Calculated properties

Compound  Symmetry  Case  Method  Result
Nb5Te4  No. 87  -  r2SCAN, from the optical spectrum  plasma frequency of the conduction electrons 2.79 eV
Zn2CoMn  No. 71  -  r²SCAN  mean linear thermal expansion coefficient at 300 K within the full quasi-harmonic approximation (r2SCAN) 15.3 ppm/K; percentage of the positive CTE contribution offset by negative-Grüneisen modes at 300 K (r2SCAN) 1 %; absolute deviation of the average CLTE at 300 K from 21 × 10⁻⁶/K, calculated with r²SCAN 6.9 ppm/K
NbO5P  No. 33  -  r²SCAN  electronic part of the relative permittivity (εel) 3.32; lowest zone-centre optical mode frequency 21 cm^-1; highest phonon frequency at Γ with the non-analytical term correction 1158 cm^-1; mean infrared-active phonon frequency 58 cm^-1
NaTaTeSe  P63mc  temperature: 300  Boltzmann equation in PET-MAD, on a structure that the potential relaxed and DFT didn't  ratio of coherences' conductivity κC to total lattice thermal conductivity at 300 K (Boltzmann equation, machine-learned force field) 2.25 %; fraction of the scattering of heat-carrying phonons arising from four-phonon (4ph) processes at 300 K in a Boltzmann transport calculation with a machine learning interatomic potential (MLIP) 9.9 %; thermal-conductivity-weighted median phonon mean free path at 300 K from the BTE with a machine-learning interatomic potential 21.6 nm; lattice thermal conductivity along the a axis at 300 K from the Boltzmann transport equation with a machine learning interatomic potential 6.32 W/(m·K); MLIP-BTE κl ∥ b at 300 K 6.32 W/(m·K); c-axis lattice thermal conductivity at 300 K from the Boltzmann transport equation with a machine-learned potential 1.69 W/(m·K)